DFT results

HSE gives oxygen interstitial close to the amorphous Al₂O₃/amorphous In₃GaZn₂O₈ interface (2.3 Å into the amorphous Al2O3 from interface 1, bonded to 2 O at charge +2, bonded to 1 Al + 1 In + 1 Zn at charge -2) (remark: one site in one model; a metastable level; the defect moves or rebonds away from this site; its depth differs with its charge; this method missed its lab check; includes rebonding) a mass-weighted displacement ΔQ between the charge states (0/-1) of 17.6 amu^½ Å.
r²SCAN predicts that a Ga atom (bonded to 4 O at 1.81 to 1.87 Å) (the 3rd highest in coupling of 4 such) in amorphous Ga-Zn mixed oxide with a molar Ga-to-Zn ratio of 2:1 (defect-free, quenched sample 6) (remark: such values missed their lab check; a learned potential made the glass) has a quadrupole coupling C_Q of ⁷¹Ga of -13.6 MHz and a field-gradient asymmetry η of 0.46.
HSE06 on r²SCAN+rVV10 geometries predicts that HfO₂:La (Pca2₁, 6.25% cation-site substitution, 1.56% of O sites vacant for charge balance) ((111) film at +3% biaxial strain, one quasi-random Hf30La2O63 cell, lowest unconstrained path found for polarization reversal in 32 formula units) has a calculated band gap (at the transition state) of 4.72 eV.
r²SCAN+rVV10 predicts that Si-substituted Pca2₁ Hf₀.₇₅Zr₀.₂₅O₂, 3.12% of cation sites (stress-free, one quasi-random Hf23Zr8SiO64 cell, single domain, axis 1 the long one and 3 along the polarization as counted from fluorite) (remark: not checked against measurements) has an elastic constant C44 of 83 GPa, an elastic constant C55 of 79 GPa and an elastic constant C66 of 113 GPa.
RPBE//rev-vdW-DF2 gives adsorbed CH₃OH on Rh(111) (cyclopentadienyl precoverage 1.9 nm⁻²) (1.57 nm² cell) (remark: the same calculation in rev-vdW-DF2 missed its lab check on clean surfaces) an adsorption energy (negative if bound) of 0.00 eV.
r²SCAN+rVV10 predicts that the clean Ir(111) surface after uptake of 3.9 O atoms/nm² (0.76 nm² cell) (remark: this method missed its lab check on level shifts) has a work function of 5.98 eV and a change in work function from the unmodified surface of 0.33 eV.
HSE06 on r²SCAN geometries predicts that an O atom (bonded to 1 Ga and 2 Zn; to 1 Ga and 3 Zn without the defect; 2.51 Å from the defect) at an O vacancy (charge +2; the missing O was bonded to 1 In, 1 Ga and 1 Zn; nearest metals Zn at 2.7 Å, Zn at 2.7 Å, Ga at 2.8 Å, In at 3.1 Å and Ga at 3.6 Å) in amorphous indium gallium zinc oxide with an atomic ratio of In:Ga:Zn = 2:1:2 (remark: such values missed their lab check; a learned potential made the glass; includes a lasting rearrangement of the glass; the sign means little, as η is near 1) has a quadrupole coupling C_Q of ¹⁷O of 5.33 MHz.
ωB97M-V/SMD//B3LYP-D4 with no outer waters gives the aqueous equilibrium [Sc(C3H2O4)(H2O)4]⁺ + C3H2O4²⁻ ⇌ [Sc(C3H2O4)2(H2O)2]⁻ + 2 H2O (ligand, in any protonation state: malonate) (remark: this method missed its lab check; the method's mean absolute error on like measurements is 9.3 log units) a log10 of the binding constant at 25 °C of 17.0 and a standard Gibbs energy of reaction at 25 °C of -96.8 kJ/mol.
rev-vdW-DF2 predicts that Si-terminated ZrSi₂(021) with O at the transition state for inward diffusion (axes c < a < b, 1.6 O atoms/nm², between its most stable site up to 2.58 Å deep and that 2.58 to 5.16 Å deep) has a height of O above the clean surface's top atoms of -3.48 Å, a distance from O to the nearest Si of 1.67 Å, a distance from O to the nearest Zr of 2.08 Å and a Bader charge of O of -1.56 e.
PBEsol on HSE06 geometries predicts that the point defect Pt_C in cubic diamond (carbon) (charge +1, spin 1/2, about C3v symmetry, nucleus: Pt with 7 C at 1.86 to 2.52 Å, part of the defect, 1.86 Å from the atom with the most spin) has a net spin on the atom (in its Voronoi cell) of 0.228 electrons.
r²SCAN gives interstitial V in amorphous Ni₅₀Ta₅₀ (relaxed from the largest voids, mean over sites) (remark: a learned potential made the glass) a Bader charge of V (at the easiest hop's saddle) of 0.45 e, a Bader volume of V (at the easiest hop's saddle) of 11.7 Å³, a magnetic moment of V (at the easiest hop's saddle) of 0.5 μB and a distance from V to its nearest atom (at the easiest hop's saddle) of 2.35 Å.
HSE predicts that Si on Al's site next to Si on Al's site in alpha-Al2O3 [R-3c] (in its lowest form at each charge) (remark: not checked against measurements) has a lowest principal value of the elastic dipole (positive if it expands the crystal) (charge -2, Fermi level at the valence band top) of 20.2 eV, a middle principal value of the elastic dipole (positive if it expands the crystal) (charge -2, Fermi level at the valence band top) of 42.5 eV and a highest principal value of the elastic dipole (positive if it expands the crystal) (charge -2, Fermi level at the valence band top) of 42.5 eV.
LDA on r²SCAN+rVV10 geometries gives a shorted capacitor of polar (Pca21) Hf0.5Zr0.5O2 (001) between Ta-ended TaN(111) electrodes (8 cation planes thick, ordered alloy, rock-salt TaN strained to fit the film, abrupt single-domain model, polarization counted from cubic fluorite, with 1/2 F added for each outermost cation at its top interface, at the bottom electrode) (remark: the same calculation in r2SCAN+rVV10 missed its lab check; an electrode reconstructed; includes any change in the interface's bonding) a change in the electron barrier on polarization switching (pointing away from the electrode minus toward it) of -0.72 eV.
HSE predicts that the point defect Rh_Ti in rutile (titanium dioxide) (net spin 1 μB at charge 0 and 0 μB at charge -1) (remark: depends on the cell's size; such barriers missed their lab check, and real ones can be far lower) has a classical capture barrier from the configuration-coordinate curves (electron capture at charge 0) of 0.85 eV and a Marcus capture barrier (electron capture at charge 0) of 0.83 eV.
LAK with a full core hole on r²SCAN geometries gives an O atom (neighbours In at 2.12 Å (which has 4 O), In at 2.13 Å (4 O), In at 2.28 Å (6 O), In at 2.40 Å (6 O); 2.31 Å from the defect) at an O vacancy (charge +2; the missing O was bonded to 2 In and 2 Zn; nearest metals Zn at 2.1 Å, In at 2.2 Å, In at 2.4 Å, Zn at 3.1 Å and In at 3.8 Å) in amorphous In-Ga-Zn oxide (In:Ga:Zn = 3:1:1) (1 eV broadening, energy scale calibrated to ZnO's measured peak) (remark: not checked against measurements; a learned potential made the glass) a peak cross-section of the O K-edge absorption (1st of 2 peaks) of 1.07 Mb and a peak cross-section of the O K-edge absorption (2nd of 2 peaks) of 0.68 Mb.
GGA-PBEsol predicts that a single Ir atom adsorbed on Pt(111) at a biaxial strain of −1.5% (remark: not checked against measurements) has a hopping diffusion barrier in the easiest direction of 0.283 eV.
ωB97X-D3(BJ) predicts that the transition state of the gas-phase abstraction ScCp2Cl + CH3 → ScCp2 + CH3Cl (doublet path) has a Sc-Cl distance (breaking bond) of 2.42 Å, a Sc-Cl Mayer bond order (breaking bond) of 0.79, a C-Cl distance (forming bond) of 2.04 Å and a C-Cl Mayer bond order (forming bond) of 0.55.
r²SCAN predicts that Ir on Zr's site in monoclinic ZrO2 [P21/c] (charge -3) has a Bader charge of O (mean over 2 atoms 2.0 Å from the defect's centre) of -1.18 e, a Bader charge of O (mean over 2 atoms 2.2 Å from the defect's centre) of -1.25 e, a Bader charge of O (one atom 2.6 Å from the defect's centre) of -1.20 e, a Bader charge of O (one atom 2.7 Å from the defect's centre) of -1.28 e, a Bader charge of O (one atom 2.8 Å from the defect's centre) of -1.29 e and a Bader charge of Zr (one atom 3.0 Å from the defect's centre) of 2.54 e.
r²SCAN gives a Ga atom (bonded to 4 O; to 5 O without the defect; 2.11 Å from the defect) at an O vacancy (charge 0; the missing O was bonded to 3 Ga; nearest metals Ga at 1.6 Å, Ga at 2.0 Å, Ga at 2.1 Å, In at 3.3 Å and Ga at 3.4 Å) in amorphous In-Ga mixed oxide with a molar In-to-Ga ratio of 1:2 (remark: not checked against measurements; a learned potential made the glass; includes a lasting rearrangement of the glass; with the core hole its sign may differ) an initial-state Ga 1s binding-energy shift (relative to its element's mean in the defect-free film) of 0.28 eV and an initial-state Ga 1s binding-energy shift (relative to the same atom without the defect) of 0.41 eV.
RPBE at r²SCAN's lattice gives the Mg_Si–Ti_Si pair in 4H-silicon carbide [P6₃mc] (4H polytype, charge 0, C1 symmetry) (remark: the ground state's spin is unsure) a mean distance from Mg to 4 C neighbours (for the defect's Mg) of 2.100 Å.
r²SCAN on r²SCAN+rVV10 geometries gives the reaction Zn-O + H2 → Zn-H + H-O of one molecule with one Zn-O bond in Zn₂SiO₄ glass (lowest found in a search over such bonds) (remark: barely checked against measurements; a learned potential made the glass; probably about 0.2 eV too low, to judge by coupled cluster on molecules; the search is unsure in glasses with a metal; reducing the cations instead may be far more favourable; the attacked bond doesn't fully break; a higher saddle may lie on the way) a transition-state energy (relative to the free gas and the empty glass) of 0.12 eV.
PBEsol on HSE06 geometries gives the S_O–Ti_Hf pair in monoclinic hafnia [P2₁/c] (charge +1, spin 1/2, on the O site with 3 Hf at a mean 2.08 Å, about C1 symmetry, nucleus: O with 3 Hf at 2.12 to 2.24 Å and 1 Ti at 2.45 Å, 2.72 Å from the atom with the most spin) (remark: this charge is never the stable one) an isotropic ¹⁷O hyperfine coupling a of -6.13 MHz, an axial ¹⁷O hyperfine coupling b (A∥ = a + 2b) of -5.12 MHz, a quadrupole coupling eQVzz/h of ¹⁷O of 0.43 MHz and a net spin on the atom (in its Voronoi cell) of 0.034 electrons.
r²SCAN predicts that the point defect Hᵢ in rutile germania (charge +1) has a distance from H to O (the nearest O) of 0.99 Å, a stretching force constant between H and O (the nearest O) of 36.7 eV/Å², a distance from H to O (the 2nd nearest O) of 1.92 Å, a stretching force constant between H and O (the 2nd nearest O) of -2.0 eV/Å², a distance from H to O (the 3rd to 4th nearest O) of 2.14 Å and a stretching force constant between H and O (the 3rd to 4th nearest O) of -0.4 eV/Å².
r²SCAN+rVV10 predicts that the etch step (*N)2(*NH)Si(OH) + HF(g) + H2O(g) → (*N)2(*NH)SiF + H2O(g) + H2O(g) (HF replacing OH, with H2O as the proton's relay) on OH/NH-terminated β-Si₃N₄(0001) (6.0 OH/nm², 6.0 NH/nm²) (1.50 nm² cell) (remark: the surface is metastable, as it has a lower form) has a zero-point correction to the co-adsorption energy of both molecules before reaction of 0.19 eV and a zero-point correction to the reaction energy (from the separated reactants to the separated products) of 0.00 eV.
r²SCAN+rVV10 gives Ta(NtBu)(NEt2)3 adsorbed on bare β-Ga2O3(010) (coverage 0.49 per nm², intact) (remark: the surface is metastable, as it has a lower form) a deformation energy of the surface of 1.24 eV, a deformation energy of the adsorbate of 2.22 eV, an interaction energy of the deformed adsorbate and surface of -7.54 eV and a nonlocal dispersion term of the adsorption energy of -1.36 eV.
PBEsol on r²SCAN+rVV10 geometries gives a free-standing (100) slab of polar orthorhombic (Pca21) Hf₀.₅Zr₀.₅O₂ with 6 cation layers (polar axis c, Hf and Zr in alternate planes, 1×2 cell, bare, doped with 2 Ga for Hf and 1 O vacancy per 51 Å² cell, dopants in the second cation layer at the face with the lower vacuum level before doping) (remark: not checked against measurements; the doped film is only metastable) a solution energy (taking up β-Ga2O3 and giving off monoclinic HfO2) of 0.426 eV per Ga and a change on doping in the vacuum-level step (face with the higher vacuum level before doping minus face with the lower vacuum level before doping) of -0.04 eV.
r²SCAN + transition-state theory predicts that hydrogen interstitial defect in a-In-Zn-O, In/Zn = 2/1 (168-atom sample no. 1) (remark: a learned potential made the glass; the activation energy is too high, to judge by measurements) has an activation energy of the defect's diffusivity (charge +1, 100 to 400 °C) of 1.03 eV and a log10 of the diffusivity's Arrhenius prefactor in cm²/s (charge +1, 100 to 400 °C) of -1.9.
ωB97X-D3(BJ) predicts that Hf(OH)₃Cl + H₂O → Hf(OH)₄ + HCl (gas-phase protonolysis) has a reaction entropy at 298 K and 1 bar of 9.4 J/(mol K) and a zero-point contribution to the reaction enthalpy of -12.2 kJ/mol.
harmonic transition-state theory on rev-vdW-DF2 predicts that the reaction Hf(CH3)2Cp2* + H* → Hf(CH3)Cp2* + CH4* on Hf/N-terminated HfN(100) (remark: this method missed its lab check on barriers; further bonds break past the saddle) has a log10 of the backward rate constant in s⁻¹ (300 °C, per site at unit coverages) of -7.5.
harmonic transition-state theory on rev-vdW-DF2 predicts that the reaction acac* → CH3CCHC(CH3)O* + O* on Al/Cu-terminated θ-CuAl2(101) (acac: acetylacetonate) (remark: this method missed its lab check on barriers; the surface itself rearranges) has a log10 of the backward rate constant in s⁻¹ (300 °C, per site at unit coverages) of 2.7.
r²SCAN+rVV10 gives the band of the Ga-O stretch of OH bonded to Ga (5 modes per cell) at the reacting site before the step O-H* + MoO2Cl2 → O-MoO2Cl* + HCl on OH/H-terminated GaAs(110) (one OH on each surface Ga, one H on each surface As) (1.4 nm² cell) a harmonic wavenumber of the band's lowest mode of 618 cm-1 and a harmonic wavenumber of the band's highest mode of 630 cm-1.
harmonic transition-state theory on r²SCAN+rVV10//rev-vdW-DF2 predicts that the reaction chd* → cyclo[CH2CHCHCHCHCH]* + H* on Ru(0001) precovered with 1.9 (Cp) per nm² (1.59 nm² cell, chd: 1,3-cyclohexadiene) (remark: the same calculation in rev-vdW-DF2 missed its lab check on clean surfaces' barriers; may be too fast, as any rise to the separated fragments isn't counted) has a log10 of the forward rate constant in s⁻¹ (200 °C) of 12.9, a log10 of the forward rate constant in s⁻¹ (300 °C) of 12.9 and a log10 of the forward rate constant in s⁻¹ (400 °C) of 13.0.